Computed values

We ran HSEsol on a (001) slab of tricobalt tetraselenide (Co₃Se₄) (t ≈ 11 Å, outermost Se atoms replaced with S) and found that its calculated energy band gap is 0.0 eV.
When FeMnNi(112̄0) (P3m1) (6.1-Å-thick slab) is calculated with LDA (remark: doubtful: a missing or small moment may come from starting with too little spin, or none), the work function is 4.8 eV.
When delta-tungsten mononitride(112̄0) (8.5-Å-thick slab) is calculated with PBEsol, the work function is 4.6 eV. As measured, WN (phase not stated) has a work function of 5 eV.
When a neutral iridium-on-yttrium antisite (Ir_Y) in C15 Ir₂Y (24-atom host supercell, Ir-rich regime) is calculated with r2SCAN, the formation energy E_f is 1.1 eV.